Simulation summary

| formula | space group | method | volumetric mass density [g/cm³] | mean nearest-neighbour distance [Å] | length of lattice vector a [Å] | unit-cell parameter c [Å] | mean bond length between the Cu site and its 10 nearest neighbours [Å] |
|---|---|---|---|---|---|---|---|
| La2Cu | I4/mcm | DFT (r2SCAN) | 6.563 | 3.136 | 7.237 | 6.597 | 3.168 |